Within DFT (r2SCAN), the (101) face of bct Sn (I4/mmm, tetragonal) (15.4 Å thick film) is found to have a specific surface energy of 0.4 J m⁻². In the lab, Sn (I41/amd) shows a mean surface energy of 0.685 J/m² (at the melting point).

Within GAM, the (101) face of Ag2MgCa3 (P4/mmm, tetragonal) (10.4 Å thick film) (remark: doubtful: it includes the strain energy of another functional's geometry) is found to have a specific surface energy of 0.8 J m⁻².

The (010) face of Al2Co3Ti (Cmmm, orthorhombic) (18.3 Å thick film) was studied in BEEF-vdW (remark: doubtful: it includes the strain energy of another functional's geometry), where its specific surface energy equals 2.2 J m⁻².

The (001) face of WYN2 (Pnma, orthorhombic) (10.4 Å thick film) was studied in MACE-MPA-0 (machine-learned potential), where its specific surface energy equals 1.8 J m⁻².

Within DFT (r2SCAN), the (100) surface of K3OBr (P4/mbm) (10.9 Å film) is found to have a specific surface energy of 0.3 J m⁻².

Within PET-MAD-S 1.6 (machine-learned potential), the (10-11) face of Sn4CuNi2 (R-3m, rhombohedral) (10.7 Å thick film) is found to have a specific surface energy of 0.9 J m⁻².

Within PET-OMat-S (machine-learned potential), the (010) face of NiPtGe2 (P21/m, monoclinic) (9.0 Å thick film) is found to have a specific surface energy of 1.1 J m⁻².

The (001) face of NiBaSb (P213, cubic) (13.6 Å thick film) was studied in hybrid DFT (HSE06) (remark: doubtful: it includes the strain energy of another functional's geometry), where its specific surface energy equals 0.6 J m⁻².

The (110) face of ZnNbSc2 (P4/mmm, tetragonal) (6.5 Å thick film) was studied in BLYP (remark: doubtful: it includes the strain energy of another functional's geometry), where its specific surface energy equals 1.1 J m⁻².

Within rMS-RPBEl, the (10-11) face of Mg2SrP2O8 (P-3, trigonal) (3.9 Å thick film) (remark: doubtful: it includes the strain energy of another functional's geometry) is found to have a specific surface energy of 0.4 J m⁻².

The (100) face of CuNiRhTa (I-4m2, tetragonal) (7.6 Å thick film) was studied in hybrid DFT (HSE06) (remark: doubtful: it includes the strain energy of another functional's geometry), where its specific surface energy equals 2.6 J m⁻².

Within DFT (r2SCAN), the (010) face of SnZnBa2 (P21/m, monoclinic) (12.0 Å thick film) is found to have a specific surface energy of 0.6 J m⁻².

Within DFT (r2SCAN), the (100) face of Ni5Fe4 (I4/mmm, tetragonal) (11.3 Å thick film) is found to have a specific surface energy of 2.6 J m⁻².

The (100) face of MgSrGe (Pnma, orthorhombic) (7.8 Å thick film) was studied in hybrid DFT (HSE06) (remark: doubtful: it includes the strain energy of another functional's geometry), where its specific surface energy equals 1.0 J m⁻².

Within PET-OMat-S (machine-learned potential), the (100) face of Ru2CaAs2 (I4/mmm, tetragonal) (4.2 Å thick film) is found to have a specific surface energy of 1.3 J m⁻².

The (001) face of AuAsTe (C2/m, monoclinic) (13.1 Å thick film) was studied in PET-OMAD-S (machine-learned potential), where its specific surface energy equals 0.2 J m⁻².